{"formula": "MgMn2Ni6", "sg": "Fmmm", "xc": "r2SCAN+rVV10", "calculated density [g/cm^3]": 7.65, "decomposition energy ΔEd (compound minus competing phases) [meV atom⁻¹]": 135, "atomisation energy per atom [eV per atom]": 4.31, "D(EF) [per eV per atom]": 0.66}
{"formula": "CuAl2-type FeSn2", "xc": "r²SCAN", "calculated density [g/cm^3]": 8.45, "atomisation energy per atom [eV per atom]": 3.60, "D(EF) [per eV per atom]": 0.184}